Simulation summary

[hybrid DFT (HSE06)] α-aluminium oxide (R-3c, #167), O–H defect pair (O_{i}–H_{i}), charge 0, spin 1/2, about C1 symmetry, nucleus: Al with 6 O at 1.84 to 2.06 Å, 1.89 Å from the atom with the most spin (remark: this charge is never the stable one; the isotropic part lacks core polarization): smallest-magnitude principal value of the ²⁷Al hyperfine tensor = -11.3 MHz, intermediate-magnitude principal value of the ²⁷Al hyperfine tensor = -13.4 MHz, largest-magnitude principal value of the ²⁷Al hyperfine tensor = -14.0 MHz
[hybrid DFT (HSE06)] aluminium nitride, H–vacancy defect pair (H_{i}–V_{N}), charge -1, spin 1/2, about C1 symmetry, nucleus: Al with 4 N at 1.87 to 1.89 Å, 3.08 Å from the atom with the most spin (remark: the isotropic part lacks core polarization): smallest-magnitude principal value of the ²⁷Al hyperfine tensor = 18.2 MHz, intermediate-magnitude principal value of the ²⁷Al hyperfine tensor = 18.4 MHz, largest-magnitude principal value of the ²⁷Al hyperfine tensor = 23.5 MHz